[PBE] Ge1 Mg4 Si1 (space group P4/mmm): density = 2.525 g/cm3, mean nearest-neighbour distance = 2.762 angstrom, average nearest-neighbor distance around Ge (CN = 8) = 2.770 angstrom, average nearest-neighbor distance around Si (CN = 8) = 2.760 angstrom
[PBE] InGa3SbP3 (space group R3m): density = 4.593 g/cm3, mean nearest-neighbour distance = 2.471 angstrom, lattice constant a = 8.209 angstrom, unit-cell parameter c = 10.01 angstrom, average nearest-neighbor distance around In (CN = 4) = 2.609 angstrom, average nearest-neighbor distance around Ga (CN = 4) = 2.481 angstrom
[PBE] Al5 Ga1 P6 (space group P31m): density = 2.587 g/cm3, mean nearest-neighbour distance = 2.382 angstrom, lattice constant a = 6.732 angstrom, unit-cell parameter c = 6.386 angstrom, average nearest-neighbor distance around Ga (CN = 4) = 2.390 angstrom, average nearest-neighbor distance around Al (CN = 4) = 2.384 angstrom
[PBEsol] Hf3ZrO8 (space group I-42m): density = 9.504 g/cm3, mean nearest-neighbour distance = 2.063 angstrom, lattice constant a = 5.051 angstrom, unit-cell parameter c = 10.34 angstrom, average nearest-neighbor distance around Zr (CN = 4) = 2.071 angstrom, average nearest-neighbor distance around Hf (CN = 4) = 2.062 angstrom
[PBE] Al1 As4 Ga2 In1 (space group Pm): density = 4.815 g/cm3, mean nearest-neighbour distance = 2.502 angstrom, average nearest-neighbor distance around In (CN = 4) = 2.634 angstrom, average nearest-neighbor distance around Al (CN = 4) = 2.482 angstrom
[r²SCAN] Bi2Cl5F (space group I4/mmm): density = 3.545 g/cm3, mean nearest-neighbour distance = 2.540 angstrom, lattice constant a = 7.624 angstrom, unit-cell parameter c = 9.898 angstrom, average nearest-neighbor distance around F (CN = 2) = 2.281 angstrom, average nearest-neighbor distance around Cl (CN = 2) = 2.696 angstrom
[PBEsol] Ge1 Hf1 N8 Si4 (space group P1): density = 5.314 g/cm3, mean nearest-neighbour distance = 1.760 angstrom, lattice constant a = 5.754 angstrom, lattice parameter b = 5.785 angstrom, unit-cell parameter c = 5.793 angstrom, average nearest-neighbor distance around Ge (CN = 4) = 1.855 angstrom
[PBE] Ga1 O3 Y1 (space group R3c): density = 5.849 g/cm3, mean nearest-neighbour distance = 2.021 angstrom, lattice constant a = 5.450 angstrom, unit-cell parameter c = 13.68 angstrom, average nearest-neighbor distance around Y (CN = 6) = 2.313 angstrom, average nearest-neighbor distance around Ga (CN = 6) = 2.028 angstrom